We ran rev-vdW-DF2 on r2SCAN+rVV10 geometries on the reaction La-O + NH3 → La-NH2 + H-O of one molecule with one La-O bond in amorphous-phase La2Hf2O7 (at one 2.41 Å bond picked for a low transition state and for a low product, with the attacked La bonded to 6 O, and the leaving O to 1 Hf and 2 La at angles of 86° and 117° to the bond) (remark: barely checked against measurements; a learned potential made the glass; other bonds change too; probably about 0.2 eV too low, to judge by coupled cluster on molecules; the search is unsure in glasses with a metal; next to no barrier is left with zero-point energy) and found that its energy barrier relative to the most stable pre-reaction complex at the bond is 0.18 eV.
We ran RPBE//rev-vdW-DF2 on the reaction Co(Me-amd)2* → Co(CH3NC(CH2)NCH3)(Me-amd)* + H* on Si-terminated CoSi2(111) precovered with 16.1 Si per nm² (1.49 nm² cell, Me-amd: N,N'-dimethylacetamidinate) (remark: the clean surface was searched harder than the layer) and found that its TS energy shift, covered minus clean surface, gas-referenced is 0.75 eV.